At the r2SCAN ΔSCF on r2SCAN+rVV10 geometries level, a surface Ru atom (bonded to H and 9 Ru, and to Ru of the adsorbate; level with the adsorbate-free surface's top heavy atom) beside reacted Ru(EtCp)2 (rearranged) on pristine Ru(0001) (coverage = 0.99/nm2) (remark: its lab check passed, but had no case like this; other products may be lower) shows a Ru 3d5/2 binding energy (referenced to the Fermi level, calibrated to one measured line) of 279.71 eV, a Ru 3d5/2 CLS relative to the substrate component of -0.28 eV, a Ru 3d5/2 core-level shift excluding final-state screening, relative to the same line of the substrate of -0.24 eV and a final-state component of the Ru 3d5/2 CLS (referenced to the substrate line) of -0.04 eV.